Computed values

r2SCAN gives Zn_In (8-fold site) in La3YIn4 [P4/mmm, No. 123] (1 out of 16) a DOS near E_F (about ±0.4 eV) of 0.623 states/eV per atom.

PBEsol+D3(BJ) gives UCu2As2 [P-3m1] a DOS near E_F (about ±0.4 eV) of 1.027 states/eV per atom, a spin polarisation near the Fermi level of 91.07 % and a maximum site-projected spin moment of 1.830 μ_B.

HSE12 gives Sc4AgAuHgAl [C2/m, No. 12] a calculated band-gap energy of 0.0 eV.

PBEsol predicts that the (0 0 1) face of CaAuAl2 [Cmcm, No. 63] (t_film = 14.0 Å) has a surface energy σ of 1.4 J m-2.